DFT results

Ge, nearest-neighbor C_{Ge}–H_{i} pair, at the measured lattice, charge 0, spin 1/2, about C3v symmetry, nucleus: Ge with 1 H at 2.17 Å and 3 Ge at 2.41 to 2.42 Å, with the most spin
functional: r2SCAN on HSE06 geometries
remark: the isotropic part lacks core polarization
isotropic hyperfine coupling A_iso of the ⁷³Ge nucleus: -64.4 MHz
anisotropic ⁷³Ge hyperfine coupling constant b (A∥ = a + 2b): -27.2 MHz